{"compound": "La2O2Bi2SeS3", "system": "nanosheet", "method": "MACE-MPA-0 (machine-learned potential)", "remark": "doubtful: the cell and its end members may not have kept one structure", "mixing energy relative to isostructural LaOBiS2 and LaOBiSe2 sheets [meV per atom]": 12.33}
{"compound": "LaOBiSeS", "system": "sheet", "method": "DFT-LDA", "remark": "doubtful: it includes the strain energy of another functional's geometry", "mixing energy relative to isostructural LaOBiS2 and LaOBiSe2 sheets [meV per atom]": -16.66}